First-principles data

rubidium copper tantalum selenide (RbCu2TaSe4) [Ama2, #40]
functional: DFT (r2SCAN)
formation energy: -0.88 eV/atom

LaAuAl [Pnma]
functional: DFT (r2SCAN)
volume: 23.1 A^3/atom

strontium rhodium arsenide (SrRh4As2) [P4_2/mnm, #136]
functional: DFT (r2SCAN)
K_0: 162 GPa

DyNiZn [P-62m]
functional: DFT (r2SCAN)
remark: 4f moments left out
net spin moment: 0.00 Bohr magnetons per atom